First-principles data

| Compound | Space group | Case | Functional | Result |
|---|---|---|---|---|
| Fe5Co9NiSi5 | Pmn2_1, #31 | (010)-oriented surface | RPBE | adsorption energy of O by RPBE -0.07 eV |
| RbInO2 | R-3m | - | DFT (r2SCAN) | volume 16 Å³ per atom |
| In16RuMo7O48 | Cmmm | - | r2SCANh | theoretical band gap with spin-orbit coupling 1.21 eV; density 6.41 g/cm³ |
| SrFe2Ge2 | C2/m | - | DFT (r2SCAN) | formation energy -0.3 eV per atom |